* amorphous InGaZnO<sub>4</sub> with a low mass density of 5.53 g cm⁻³, O atom (bonded to 2 In and 1 Ga at 1.84 to 2.16 Å), melt-quench model no. 2, without defects: LAK on r2SCAN geometries (remark: such values missed their lab check; a learned potential made the glass; the sign means little, as η is near 1) C_Q (e²qQ/h) of ¹⁷O 4.12 MHz
* amorphous oxide with a metal composition of In:Ga:Zn = 1:1:4, O atom (bonded to 4 Zn; 3.61 Å from the defect) (the higher in coupling of 2 such) at interstitial H (charge +1; as a hydroxyl; nearest metals Zn at 2.3 Å, Zn at 2.4 Å, Zn at 2.4 Å, Zn at 2.6 Å and Zn at 2.7 Å): HSE06 on r2SCAN geometries (remark: such values missed their lab check; a learned potential made the glass; includes a lasting rearrangement of the glass) C_Q (e²qQ/h) of ¹⁷O 2.22 MHz
* amorphous oxide with a metal composition of In:Ga:Zn = 1:4:1, O atom (bonded to 2 Ga and 2 Zn; 2.46 Å from the defect) at an O vacancy holding one H (charge -1; as H on metal; the missing O was bonded to 3 Ga; nearest metals Ga at 1.8 Å, Ga at 2.0 Å, Ga at 2.3 Å, In at 2.8 Å and Ga at 2.9 Å): LAK on r2SCAN geometries (remark: such values missed their lab check; a learned potential made the glass; metals trap two of the electrons, and in HSE06 such forms are almost never as stable as charge +1; includes a lasting rearrangement of the glass) C_Q (e²qQ/h) of ¹⁷O 3.04 MHz
* amorphous oxide with a metal composition of In:Ga:Zn = 1:3:2, O atom (bonded to 1 Ga and 2 Zn; 3.30 Å from the defect) at interstitial H (charge +1; as a hydroxyl; nearest metals Ga at 2.4 Å, In at 2.7 Å, In at 2.7 Å, Ga at 3.0 Å and Zn at 3.3 Å): HSE06 on r2SCAN geometries (remark: such values missed their lab check; a learned potential made the glass) C_Q (e²qQ/h) of ¹⁷O 5.41 MHz
* amorphous oxide with a metal composition of In:Ga:Zn = 2:1:1, O atom (bonded to 4 In; 3.02 Å from the defect) at interstitial H (charge -1; as H on metal; nearest metals In at 1.8 Å, Ga at 2.4 Å, In at 2.6 Å, In at 3.2 Å and Zn at 3.4 Å): LAK on r2SCAN geometries (remark: such values missed their lab check; a learned potential made the glass; usually not the lowest form at this charge; includes a lasting rearrangement of the glass) C_Q (e²qQ/h) of ¹⁷O -1.04 MHz
* amorphous In-Zn oxide (In:Zn = 1:1), O atom (bonded to 3 In and 1 Zn; 2.78 Å from the defect) at an O vacancy (charge 0; the missing O was bonded to 4 In; nearest metals In at 1.9 Å, In at 2.1 Å, In at 2.2 Å, In at 2.4 Å and Zn at 3.5 Å): LAK on r2SCAN geometries (remark: such values missed their lab check; a learned potential made the glass; it may ionize in a larger cell) C_Q (e²qQ/h) of ¹⁷O 2.14 MHz